{"compound": "HF-assisted hydrolysis of the B–F bond of [B(OH)₃-F]⁻ in aqueous solution", "system": "3 further explicit waters, etchant at 1 mol/L, an alternative to the lowest path found, dissociative path", "method": "LC-ωPBE-D3(BJ)/SMD//B3LYP-D4", "remark": "this method missed its lab check", "Gibbs energy barrier at 25 °C (largest rise from the reactants or any minimum reached first) [kJ/mol]": 41.4}
{"compound": "amorphous In-Zn-O with In:Zn = 1:5", "system": "Zn atom (bonded to 4 O at 1.92 to 2.12 Å) (the higher in coupling of 2 such), pristine, quenched model 1", "method": "r2SCAN", "remark": "such values missed their lab check; a learned potential made the glass", "quadrupole coupling C_Q of ⁶⁷Zn [MHz]": 23.1, "field-gradient asymmetry η": 0.45}
{"compound": "Mo(321) with adsorbed N₂", "method": "detailed balance with unit sticking on r2SCAN+rVV10//rev-vdW-DF2", "remark": "the same calculation in rev-vdW-DF2 missed its lab check on binding energies", "log10 of the desorption rate constant in s⁻¹ (200 °C)": -4.6, "log10 of the desorption rate constant in s⁻¹ (300 °C)": -0.9, "log10 of the desorption rate constant in s⁻¹ (400 °C)": 1.7}
{"compound": "dipolar dissociation (DD) channel e⁻ + GeCl₂(OH) → [OH]⁻ + [GeCl₂]⁺ + e⁻ (gas phase)", "method": "B2GP-PLYP-D3(BJ)//ωB97X-D3(BJ)", "remark": "not checked against measurements", "thermochemical threshold energy at 0 K [eV]": 10.55}
{"compound": "Cu (111), bare", "system": "WCl5 adsorbed, surface cell area 0.88 nm²", "method": "rev-vdW-DF2//r2SCAN+rVV10", "remark": "this method missed its lab check on desorption", "molecular adsorption energy (negative if bound) [eV]": -1.92}
{"compound": "α-cristobalite SiO2(101) with 4.9 single silanols per nm²", "system": "band of the C-C stretch of CH3 bonded to C (mixed with the rock of CH3 bonded to C; 2 modes per cell) at the reacting site after the step O-H* + Mo(NtBu)2(NMe2)2 → O-Mo(NtBu)2(NMe2)* + HNMe2, 1.6 nm² cell", "method": "rev-vdW-DF2", "remark": "such values missed their lab check in r2SCAN+rVV10; the product may have lower forms", "harmonic wavenumber (intensity-weighted mean) [cm-1]": 791}
{"compound": "w-Al₀.₇₅Sc₀.₂₅N with 6.25% Hf and 2.08% compensating vacancies on the cation sublattice", "system": "(0001) film, equibiaxial strain +2%, one SQS realization (Al₃₂Sc₁₂Hf₃N₄₈), single polarization domain", "method": "r2SCAN", "remark": "the same calculation in r2SCAN+rVV10 missed its lab check; functionals disagree widely", "piezoelectric constant d33,f of a clamped film (along its normal) [pm/V]": 17.95}
{"compound": "gas-phase ligand exchange Ir(acac)(CO)2 + AlH3 → IrH(CO)2 + AlH2(acac)", "system": "acac: acetylacetonate", "method": "transition-state theory with Eckart tunneling on r2SCAN-D4//ωB97X-D3(BJ)", "remark": "not checked against measurements; in ωB97M-V at 300 °C it's limited by collisions, so only an upper bound; part of the path wasn't followed, so the barrier may be higher; overstated, as the saddle lies below the reactants", "log10 of the rate constant in cm³ molecule⁻¹ s⁻¹ (100 °C, high-pressure limit)": -9.4, "log10 of the rate constant in cm³ molecule⁻¹ s⁻¹ (200 °C, high-pressure limit)": -9.3, "log10 of the rate constant in cm³ molecule⁻¹ s⁻¹ (300 °C, high-pressure limit)": -9.4, "log10 of the rate constant in cm³ molecule⁻¹ s⁻¹ (400 °C, high-pressure limit)": -9.7}